First-principles data

crystal	symmetry	system	functional	surface energy [J/m2]
Zr2N2Se	P63/mmc	(10-10) surface	r²SCAN	1.08